CdHg2S3 (cadmium mercury sulfide) (Cc) / Stillinger-Weber (force field) / VRH shear modulus G: 29.35 GPa / VRH-averaged elastic modulus E: 76.67 GPa / VRH Poisson's ratio: 0.306 / longitudinal sound velocity vl (polycrystalline): 3.947 km s⁻¹ / polycrystalline transverse sound velocity: 2.086 km s⁻¹ / Debye temperature ΘD from the average sound velocity: 237.4 K
RaFAt (P4/nmm) / GGA-PBEsol / VRH shear modulus G: 14.31 GPa / VRH-averaged elastic modulus E: 36.92 GPa / C11: 52.74 GPa / C12: 22.67 GPa / C13: 24.00 GPa
intermetallic Mg3HfZr2Ni3 (Amm2) / SevenNet-0 (machine-learned potential) (remark: doubtful: it relaxed to a cell whose proportions differ from the given one's by over 8%) / VRH shear modulus G: 15.24 GPa / VRH-averaged elastic modulus E: 43.48 GPa / highest Γ-point phonon frequency of the simulation cell: 280.7 cm-1 / ΔE_mix vs. P-62m MgZrNi and P-62m MgHfNi: -1.724 meV/atom / VRH Poisson's ratio: 0.426 / longitudinal sound velocity vl (polycrystalline): 4.287 km s⁻¹
CoAlF6 (cobalt aluminum fluoride) (R-3) / PET-OMat-S (machine-learned potential) / VRH shear modulus G: 39.30 GPa / VRH-averaged elastic modulus E: 85.43 GPa / C11: 81.05 GPa / C12: -18.02 GPa / C13: 26.87 GPa / C33: 105.6 GPa
hedyphane (Ca2Pb3As3O12Cl) / r²SCAN / VRH shear modulus G: 26.90 GPa / VRH-averaged elastic modulus E: 71.21 GPa / C11: 100.2 GPa / C12: 36.30 GPa / C13: 52.68 GPa / C33: 134.0 GPa
In5NP3As (Cm) / GGA-PBEsol / VRH shear modulus G: 32.20 GPa / VRH-averaged elastic modulus E: 83.89 GPa / VRH Poisson's ratio: 0.302 / Vickers hardness (empirical model): 4.863 GPa / longitudinal sound velocity vl (polycrystalline): 4.617 km s⁻¹ / polycrystalline transverse sound velocity: 2.458 km s⁻¹
K2Li2TiS4 (potassium lithium titanium sulfide) (P1) / MACE-MPA-0+D3(BJ) (machine-learned potential) / VRH shear modulus G: 12.44 GPa / VRH-averaged elastic modulus E: 31.56 GPa / highest Γ-point phonon frequency of the simulation cell: 508.7 cm-1 / VRH Poisson's ratio: 0.269 / longitudinal sound velocity vl (polycrystalline): 4.274 km s⁻¹ / polycrystalline transverse sound velocity: 2.404 km s⁻¹
BaGeAs (P-6m2) / MACE-MPA-0 (machine-learned potential) / VRH shear modulus G: 10.51 GPa / VRH-averaged elastic modulus E: 29.23 GPa / C11: 72.15 GPa / C12: 68.54 GPa / C13: 15.33 GPa / C33: 69.71 GPa
intermetallic PdAu3In3Sn3 (P3m1) / PET-OMat-S (machine-learned potential) / VRH shear modulus G: 17.12 GPa / VRH-averaged elastic modulus E: 47.19 GPa / C11: 78.88 GPa / C12: 55.67 GPa / C13: 50.60 GPa / C33: 112.3 GPa
Zr2V2CuAg3Ga8 (Fmm2) / MACE-MPA-0 (machine-learned potential) / VRH shear modulus G: 41.10 GPa / VRH-averaged elastic modulus E: 108.0 GPa / highest Γ-point phonon frequency of the simulation cell: 213.5 cm-1 / ΔE_mix vs. P4mm ZrVCu2Ga4 and P4mm ZrVAg2Ga4: 9.453 meV/atom / VRH Poisson's ratio: 0.314 / longitudinal sound velocity vl (polycrystalline): 4.476 km s⁻¹
intermetallic AgCu3In (P-1) / PET-OMat-S (machine-learned potential) / VRH shear modulus G: 25.81 GPa / VRH-averaged elastic modulus E: 70.85 GPa / VRH Poisson's ratio: 0.373 / longitudinal sound velocity vl (polycrystalline): 3.767 km s⁻¹ / polycrystalline transverse sound velocity: 1.697 km s⁻¹ / Debye temperature ΘD from the average sound velocity: 229.4 K
Zr2Ti2CrN5 (zirconium titanium chromium nitride) (I4mm) / PET-OMat-S (machine-learned potential) (remark: not the ground state) / VRH shear modulus G: 127.6 GPa / VRH-averaged elastic modulus E: 322.8 GPa / C11: 407.6 GPa / C12: 160.8 GPa / C13: 118.8 GPa / C33: 442.4 GPa